First-principles data

When rhombohedral Am3Mn2Sb3O14 (space group R-3m) is calculated with r²SCAN+U, the depth of the opposite-spin VBM below the overall VBM is 1.50 eV and the energy of the other spin channel's band edge above the conduction band minimum is 0.33 eV.